Computed values

| formula | case | theory | remark | net spin on all the S atoms [electrons] | net spin on all the Si atoms [electrons] |
|---|---|---|---|---|---|
| Si | substitutional S impurity complexed with a substitutional S impurity, charge +1, spin 1/2, about D3d symmetry | DD-PBE0 on HSE06 geometries | probably depends on the cell's size; sensitive to the k-mesh | 0.04 | 0.96 |